Calculated properties

Bi₂OS₂ (space group P4/nmm), (001) biaxial strain, ε = +2% by r2SCAN+D3(BJ) (remark: without LO-TO splitting) => highest Γ-point phonon frequency 470 1/cm
Zn₂SnCd₂Te₅ (space group Imm2) by HSE06 => calculated E_g 1.47 eV
In2HfN2 (space group R-3m) by r2SCAN+D3(BJ) (remark: without LO-TO splitting) => highest Γ-point phonon frequency 598 1/cm
V₂NiO₆ (space group C2/m) by TPSSh => calculated E_g 2.28 eV
ZnSrBaGe (space group R3m) by LDA => E_form -0.39 eV per atom
BaSrIn4O8 (space group P-31m) by RS-DDH => calculated E_g 3.56 eV
ScSi₂ (space group Cmcm) by PBEsol => DOS within ~0.2 eV of E_F 0.357 states/eV per atom
TiNbAl6 (space group Cmmm) by LAK => volume 15.9 Å³ per atom
La₃As₂Te (space group Immm) by HISS => calculated E_g 0.00 eV
Zn₂Hg₂TeS₃ (space group Cm) by optPBE-vdW => volume 25.9 Å³ per atom
tellurantimony (Sb₂Te₃), +1.2% [112̄0]/[0001] shear strain by BEEF-vdW => strain energy per atom 0.225 meV per atom, shearing stress (τ) 0.169 GPa
HgSnCs₂Br₆ (space group R3̄), (0001) biaxial strain, ε_∥ = +3.6%, ε_⊥ = 0 by HSE06 => calculated E_g 0.94 eV